At the ωB97M(2)//PBE0-D3(BJ) level, the gas-phase reaction ZrCl3(OMe) → ZrCl2(OMe) + Cl (remark: not checked against measurements) shows a BDE_298 of 483.2 kJ/mol.
At the r²SCAN-D4//PBE0-D3(BJ) level, the gas-phase reaction TeCl(NEtMe) → TeCl + NEtMe (remark: not checked against measurements; spin-orbit coupling is treated only roughly) shows a BDE_298 of 175.4 kJ/mol.
At the CCSD(T)//PBE0-D3(BJ) level, the gas-phase reaction Zr(NCO)4 → Zr(NCO)3 + NCO (remark: not checked against measurements) shows a BDE_298 of 497.1 kJ/mol.
At the ωB97M-V//PBE0-D3(BJ) level, the gas-phase reaction InH(NMe2)2 → In(NMe2)2 + H (remark: not checked against measurements) shows a BDE_298 of 300.2 kJ/mol, a ΔrG (298 K, 1 bar) of 267 kJ/mol, a ΔrG (500 K, 1 bar) of 243 kJ/mol and a ΔrG (700 K, 1 bar) of 219 kJ/mol.
According to ωB97M(2)//PBE0-D3(BJ), the gas-phase reaction PtI3 → PtI2 + I (remark: not checked against measurements; spin-orbit coupling is treated only roughly) has a BDE_298 of 136.2 kJ/mol.
According to ωB97M-V//PBE0-D3(BJ), the gas-phase reaction ScCp3 → ScCp2 + Cp (remark: not checked against measurements) has a BDE_298 of 296.8 kJ/mol, a ΔrG (298 K, 1 bar) of 227 kJ/mol, a ΔrG (500 K, 1 bar) of 182 kJ/mol and a ΔrG (700 K, 1 bar) of 139 kJ/mol.
At the PBE0-D3(BJ) level, the gas-phase reaction TeMe(hmds) → TeMe + hmds (hmds: bis(trimethylsilyl)amido) (remark: not checked against measurements; spin-orbit coupling is treated only roughly) shows a BDE_298 of 233.4 kJ/mol and an entropy of reaction at 298 K and 1 bar of 197 J/(mol K).
At the r²SCAN-D4//PBE0-D3(BJ) level, the gas-phase reaction SiCl3(NHiPr) → SiCl3 + NHiPr (remark: not checked against measurements) shows a BDE_298 of 405.2 kJ/mol.
At the ωB97M(2)//PBE0-D3(BJ) level, the gas-phase reaction LaCl2(OSiMe3) → LaCl2 + OSiMe3 (remark: not checked against measurements) shows a BDE_298 of 562.5 kJ/mol.
According to ωB97M-V//PBE0-D3(BJ), the gas-phase reaction YCp2(vinyl) → YCp2 + vinyl (remark: not checked against measurements) has a BDE_298 of 353.3 kJ/mol, a ΔrG (298 K, 1 bar) of 302 kJ/mol, a ΔrG (500 K, 1 bar) of 266 kJ/mol and a ΔrG (700 K, 1 bar) of 231 kJ/mol.
According to CCSD(T)//PBE0-D3(BJ), the gas-phase reaction TaMe → Ta + Me (remark: spin-orbit coupling is treated only roughly) has a BDE_298 of 206.1 kJ/mol.
At the r²SCAN-D4//PBE0-D3(BJ) level, the gas-phase reaction SnMe3F → SnMe3 + F shows a BDE_298 of 514.1 kJ/mol.
At the CCSD(T)//PBE0-D3(BJ) level, the gas-phase reaction LaBr2 → LaBr + Br (remark: not checked against measurements; a ground state's spin is unsure) shows a BDE_298 of 427.5 kJ/mol.
At the CCSD(T)//PBE0-D3(BJ) level, the gas-phase reaction BMe3(NMe3) → BMe3 + NMe3 shows a BDE_298 of 80.1 kJ/mol.
At the PBE0-D3(BJ) level, the gas-phase reaction AlMe(NH2)2 → Al(NH2)2 + Me (remark: not checked against measurements) shows a BDE_298 of 342.1 kJ/mol and an entropy of reaction at 298 K and 1 bar of 153 J/(mol K).
According to ωB97M(2)//PBE0-D3(BJ), the gas-phase reaction Se(vinyl)Cl → SeCl + vinyl (remark: not checked against measurements) has a BDE_298 of 305.4 kJ/mol.